Computed values

| Formula | Space group | Case | Theory | Remark | Result | lab value |
|---|---|---|---|---|---|---|
| Ti5GaSb2 | I4/mcm | neutral Ga vacancy, 32-atom cell, from the pure elements | r2SCAN | - | defect formation energy 3.5 eV | - |
| MgGeAsP | I212121 | - | MS2 | - | volume 23 Å³ per atom | - |
| MgHgS2 | Pmc21 | (110) surface, 10.6 Å film | PBEsol+D3(BJ) | - | electron affinity 4.4 eV | - |
| Pb10S9Se | C2/m | neutral S vacancy (site 1 of 5), 40-atom cell, from the pure elements | r2SCAN | - | defect formation energy 2.4 eV | - |
| gamma-Ge3N4 | Fd-3m | Cl substituting for N, 6.25% Cl | LC-ωPBE | doubtful | theoretical widest gap near the Fermi level 5.794 eV | - |
| MnC4N6 | P42/mnm | - | PET-OMat-S+D3(BJ) (machine-learned potential) | not the ground state | energy of formation 0.2 eV per atom | - |
| Ag2CdSiSeTe3 | Cm | (010) slab, 17.5 Å thick film | PBEsol | - | ionization potential 5.2 eV | - |
| WMoSSe3 | P21/m | sheet, 2 layers | PET-OMat-S+D3(BJ) (machine-learned potential) | - | cleavage energy 0.6 J/m² | - |
| MgInAl | P4/nmm | (100) slab, 10.8 Å thick film | HSE12s | doubtful: it includes the strain energy of another functional's geometry | surface energy 0.6 J/m² | - |
| TiSi7C8 | Cm | - | DD-PBE0 | - | theoretical widest gap near the Fermi level 2.439 eV; theoretical gap between filled and empty levels 2.439 eV | - |
| body-centered tetragonal elemental tin | I4/mmm | (101) slab, 15.4 Å thick film | PBEsol | - | surface energy 0.5 J/m² | Sn (I41/amd): mean surface energy 0.685 J/m² (solid-vapour, at the melting point) |
| Sc3Ge2 | R-3 | neutral V(Sc) (13-fold site), 30-atom supercell | BEEF-vdW | - | density of states within about 0.4 eV of the Fermi level 0.668 states/eV per atom | - |
| PdPtGe | P3m1 | (11-20) slab, 4.1 Å thick film | v2-sregTM | doubtful | density of states within about 0.2 eV of the Fermi level 0.614 states/eV per atom | - |
| α-nickel(II) molybdate | - | N(O) (site 3 of 5), 6.25% N substitution | PBEsol+SOC | - | net spin moment of the cell 6.992 μB; largest spin moment on one atom 1.497 μB; largest orbital moment on one atom, in size 0.144 μB | - |
| InAl2BN4 | P-42m | Sc(In), 1 out of 8 | r2SCANh | - | theoretical widest gap near the Fermi level 3.339 eV; theoretical gap between filled and empty levels 3.339 eV | - |
| Ti2Cl3I3 | Amm2 | Ru(Ti), 1 out of 8 | rVV10 | - | density of states within about 0.4 eV of the Fermi level 0.855 states/eV per atom; spin polarisation near the Fermi level 8.52 %; net spin moment of the cell 0.415 μB; largest spin moment on one atom 0.150 μB | - |